DFT results

formula & symmetry & observed & functional & calculated smallest valence-to-conduction band gap at the same k-point [eV] \\
\hline
rock-salt PbTe & Fm3̄m, cubic & smallest direct gap 0.32 eV (rocksalt, 300 K, direct) & DFT-HSE06 & 1.098 \\